DFT results

r²SCAN predicts that B on C's site with added H near the interface of SiO2 on 4H-SiC(11-20) (2.2 Å into the 4H-SiC from interface 1) (remark: one site in one model; includes a wider rearrangement of the stack; not checked against measurements) has an energy to release H into an interstitial site 6.8 Å into 4H-SiC, Fermi level at the 4H-SiC valence-band maximum of 1.10 eV.